CrPdPt2 in P4/mmm / PBEsol / density 15.97 g/cm³ / mean distance to the nearest neighbour 2.721 Å / mean distance from Pt to its 12 nearest neighbours 2.722 Å / mean distance from Pd to its 12 nearest neighbours 2.722 Å